Computed values

formula  system  functional  remark  result
a shorted capacitor of polar (Pca21) Hf0.5Zr0.5O2 (001) between TaN(110) electrodes  8 cation planes thick, ordered alloy, rock-salt TaN strained to fit the film, abrupt single-domain model, polarization counted from cubic fluorite  r²SCAN+rVV10  this method missed its lab check; includes any change in the interface's bonding  change in the electron barrier on polarization switching (pointing away from the electrode minus toward it) 0.67 eV; change in the electron barrier on polarization switching (pointing away from the electrode minus toward it, scaled to a thick film) 0.81 eV; effective screening length 0.066 Å
P4mm PbTiO3(001) slab between two SrO-terminated SrRuO3(001) electrodes held at the same potential  thickness 17 cation planes, terminated by TiO2, in-plane biaxial strain -3%, SrRuO3 in the cubic perovskite structure strained to match the ferroelectric, abrupt junctions, single-domain state  spin-polarized r²SCAN+rVV10 on geometries relaxed without spin  the same calculation in r2SCAN+rVV10 missed its lab check; sensitive to spin; carriers spilled into the film in r2SCAN+rVV10, so barriers and fields reflect a pinned band edge, not the interface; includes any change in the interface's bonding  change in the electron barrier on polarization switching (pointing away from the electrode minus toward it) 2.40 eV
ferroelectric Pca2_1 Hf0.5Zr0.5O2(001) film sandwiched between B-terminated TiB2(0001) electrodes under short-circuit conditions  8 cation planes in the ordered alloy film, lattice mismatch taken up by straining the AlB2-type TiB2, sharp-interface monodomain model, polarization relative to the cubic fluorite parent  PBEsol on r²SCAN+rVV10 geometries  the same calculation in r2SCAN+rVV10 missed its lab check; includes any change in the interface's bonding  change in the electron barrier on polarization switching (pointing away from the electrode minus toward it) -0.58 eV
(0001)-oriented WZ AlN between two shorted LaNiO3(001) electrodes terminated by NiO2 planes  8 cation planes thick, cubic perovskite LaNiO3 strained to fit the film, single domain  LDA on r²SCAN+rVV10 geometries  the same calculation in r2SCAN+rVV10 missed its lab check; an electrode reconstructed; an interface reacted; sensitive to spin; includes any change in the interface's bonding  change in the electron barrier on polarization switching (pointing away from the electrode minus toward it) -0.16 eV
shorted MIM capacitor with a wurtzite Al0.67Sc0.33N(0001) dielectric and Pd(111) electrodes  thickness 8 cation planes, cation-ordered alloy (zigzag chains of the less abundant cation), fcc-Pd strained in plane to the ferroelectric, atomically sharp interfaces, monodomain  r²SCAN+rVV10  this method missed its lab check; includes any change in the interface's bonding  change in the electron barrier on polarization switching (pointing away from the electrode minus toward it) 0.27 eV; change in the electron barrier on polarization switching (pointing away from the electrode minus toward it, scaled to a thick film) 0.28 eV; effective screening length 0.012 Å
a shorted capacitor of polar (Pca21) Hf0.5Zr0.5O2 (001) between W(110) electrodes  8 cation planes thick, ordered alloy, bcc W strained to fit the film, abrupt single-domain model, polarization counted from cubic fluorite  TASK on r²SCAN+rVV10 geometries  the same calculation in r2SCAN+rVV10 missed its lab check; includes any change in the interface's bonding  change in the electron barrier on polarization switching (pointing away from the electrode minus toward it) -0.31 eV
ferroelectric Pca2_1 HfO2(001) film sandwiched between C-terminated TaC(111) electrodes under short-circuit conditions  8 cation planes thick, rock-salt TaC strained to fit the film, single domain, polarization counted from cubic fluorite  TASK on r²SCAN+rVV10 geometries  the same calculation in r2SCAN+rVV10 missed its lab check; an electrode reconstructed; an interface reacted; includes any change in the interface's bonding  change in the electron barrier on polarization switching (pointing away from the electrode minus toward it) -0.52 eV
ferroelectric orthorhombic (Pca2_1) Hf0.5Zr0.5O2(001) sandwiched between short-circuited Cu(001) electrodes  monodomain ordered-alloy ferroelectric 8 cation layers thick, fcc Cu constrained to its in-plane lattice, abrupt interfaces, polarization with respect to Fm-3m fluorite  LDA on r²SCAN+rVV10 geometries  the same calculation in r2SCAN+rVV10 missed its lab check; includes any change in the interface's bonding  change in the electron barrier on polarization switching (pointing away from the electrode minus toward it) -0.04 eV
ferroelectric Pca2_1 ZrO2(001) film sandwiched between Mo(110) electrodes under short-circuit conditions  8-cation-plane slab, molybdenum in the bcc structure strained in plane to fit the ferroelectric, abrupt interfaces, no domain walls, polarization taken relative to the cubic CaF2-type phase  PBEsol with a finer k-mesh on r²SCAN+rVV10 geometries  the same calculation in r2SCAN+rVV10 missed its lab check; includes any change in the interface's bonding  change in the electron barrier on polarization switching (pointing away from the electrode minus toward it) 0.17 eV
shorted capacitor of wurtzite Al0.67Sc0.33N (0001) on Ti-ended TiN(111) and under Al(111)  8 cation planes thick, ordered alloy with zigzag chains of the rarer cation, rock-salt TiN and fcc Al strained to fit the film, abrupt single-domain model, at the bottom electrode  TASK on r²SCAN+rVV10 geometries  the same calculation in r2SCAN+rVV10 missed its lab check; the bottom electrode is strained by up to 5.6%; an electrode reconstructed; includes any change in the interface's bonding  change in the electron barrier on polarization switching (pointing away from the electrode minus toward it) -1.31 eV
ferroelectric Pca2_1 ZrO2(001) film sandwiched between W(110) electrodes under short-circuit conditions  6-cation-plane slab, tungsten in the bcc structure strained in plane to fit the ferroelectric, abrupt interfaces, no domain walls, polarization taken relative to the cubic CaF2-type phase  LDA on r²SCAN+rVV10 geometries  the same calculation in r2SCAN+rVV10 missed its lab check; the film is so thin that its interfaces distort its middle; includes any change in the interface's bonding  change in the electron barrier on polarization switching (pointing away from the electrode minus toward it) -0.13 eV
tetragonal P4mm BaTiO3(001) ferroelectric capacitor with Fe(001) electrodes under short-circuit boundary conditions  tFE = 17 cation layers, BaO-terminated, BCC Fe strained to the ferroelectric's lattice, sharp interfaces, single domain  RPBE on r²SCAN+rVV10 geometries  the same calculation in r2SCAN+rVV10 missed its lab check; sensitive to the k-mesh; carriers spilled into the film in r2SCAN+rVV10, so barriers and fields reflect a pinned band edge, not the interface; includes any change in the interface's bonding  change in the electron barrier on polarization switching (pointing away from the electrode minus toward it) 0.02 eV
shorted MIM capacitor with a wurtzite Al0.75Y0.25N(0001) dielectric and Cu(111) electrodes  thickness 8 cation planes, cation-ordered alloy (zigzag chains of the less abundant cation), fcc-Cu strained in plane to the ferroelectric, atomically sharp interfaces, monodomain  PBEsol with a finer k-mesh on r²SCAN+rVV10 geometries  the same calculation in r2SCAN+rVV10 missed its lab check; includes any change in the interface's bonding  change in the electron barrier on polarization switching (pointing away from the electrode minus toward it) -0.09 eV
tetragonal P4mm BaTiO3(001) ferroelectric capacitor with Pt(001) electrodes under short-circuit boundary conditions  13 cation planes thick, ending in BaO, fcc Pt strained to fit the film, abrupt single-domain model  TASK on r²SCAN+rVV10 geometries  the same calculation in r2SCAN+rVV10 missed its lab check; includes any change in the interface's bonding  change in the electron barrier on polarization switching (pointing away from the electrode minus toward it) -0.48 eV
a shorted capacitor of tetragonal (P4mm) BaTiO3 (001) between NiO2-ended LaNiO3(001) electrodes  17 cation planes thick, ending in BaO, cubic perovskite LaNiO3 strained to fit the film, abrupt single-domain model  spin-polarized r²SCAN+rVV10 on geometries relaxed without spin  the same calculation in r2SCAN+rVV10 missed its lab check; sensitive to spin; a band edge is near the Fermi level in r2SCAN+rVV10, so carriers may spill into the film; includes any change in the interface's bonding  change in the electron barrier on polarization switching (pointing away from the electrode minus toward it) 0.76 eV
tetragonal P4mm BaTiO3(001) slab between two Ir-terminated IrAl(001) contacts held at the same potential  monodomain ferroelectric of 17 cation planes with TiO2 terminations, CsCl-type IrAl epitaxially strained to it, atomically sharp interfaces  r²SCAN+rVV10  this method missed its lab check; the electrode is strained by up to 6.2%; carriers spilled into the film in r2SCAN+rVV10, so barriers and fields reflect a pinned band edge, not the interface; includes any change in the interface's bonding  change in the electron barrier on polarization switching (pointing away from the electrode minus toward it) 0.53 eV; change in the electron barrier on polarization switching (pointing away from the electrode minus toward it, scaled to a thick film) 0.69 eV; effective screening length 0.089 Å